Simulation summary

crystal, symmetry, system, functional, remark, result
Na1 Rh1 S2, P-3m1, "(11-20) face, 9.0 Å film", HSE, -, electron affinity χ 4.10 eV
Ba2 Hf1 O1 S3, Immm, -, r2SCAN+D3(BJ), -, volume 23.9 A^3/atom
LiCu2Si, Fm-3m, -, PBEsol+D3(BJ), -, density of states within about 0.2 eV of the Fermi energy 0.222 states/eV per atom; mean carrier speed at the Fermi energy 10.75 10⁵ m/s
O9 Te4, R-3, "substitutional Br on the Te site (Br_Te) (6-fold site), 1 in 8", LDA+U, -, total magnetization of the cell 0.919 Bohr magnetons; maximum site-projected spin moment 0.093 Bohr magnetons
Te12 Th7, P-6, "neutral interstitial Te (Te_i), 38-atom cell", GGA-PBEsol, -, density of states within about 0.4 eV of the Fermi energy 0.345 states/eV per atom
Cu3 Ga2 Sc1, P63/mmc, "(10-10) face, 3.6 Å film", SOGGA, doubtful, density of states within about 0.2 eV of the Fermi energy 0.706 states/eV per atom
HfVO4, C2/m, -, MACE-MPA-0 (machine-learned potential), -, bulk modulus 136 GPa
SrCoO6At, P312, "neutral H interstitial, 27-atom cell", r²SCAN, doubtful, maximum site-projected spin moment 0.712 Bohr magnetons